Computed values

Co2Ni (Fd-3m), double counting: fixed, bands: pbesol, kelvin: 600 by PBEsol+DMFT at 600 K with a fixed double counting => magnetic ions' share of the states at the poorer edge of the gap by DMFT, taken as 0 if there is no gap or a wide band sets it 0.00 %